rock-salt hafnium nitride in Fm-3m, No. 225, +1.2% uniaxial deformation along [111]; PBEsol+SOC; density of states N(E) averaged over approximately E<sub>F</sub> ± 0.2 eV: 0.295 states/eV per atom; mean magnitude of the group velocity on the Fermi surface: 10.86 10⁵ m/s; strain energy per atom: 1.714 meV atom⁻¹; axial stress under uniaxial loading (tensile positive): 3.927 GPa
Nb<sub>2</sub>ZrC<sub>2</sub> in R-3m, No. 166; PBEsol+DMFT; maximum long-time d-shell magnetic moment in the paramagnetic phase: 0.000 μ_B; largest equal-time local magnetic moment of any d shell: 1.667 μ_B; quasi-particle mass in units of the bare band mass: 1.057